{"formula": "bare GaN(10-10) surface", "case": "B atom (in B2H6; bonded to 3 H, and to N of the surface) of reacted B2H6 (rearranged), areal coverage of 1.01 per square nanometer", "xc": "r2SCAN+rVV10", "remark": "other products may be lower", "d_min(B–H) [angstrom]": 1.20, "max. B-H bond distance [angstrom]": 1.43, "interatomic distance of the B-N bond (adsorbate to substrate) [angstrom]": 1.52, "height h above the top non-H atom of the adsorbate-free slab [angstrom]": 1.5}